Computed values

ordered Sr₀.₅Ca₀.₅F₂ (Fd-3m); PET-MAD-S 1.6 (machine-learned potential); average volume per atom 14.9 Å^3/atom
CdMn₅Se (P4/mmm), ε_biax = +0.8% in the (001) plane; PET-OMat-S (machine-learned potential); average volume per atom 16.2 Å^3/atom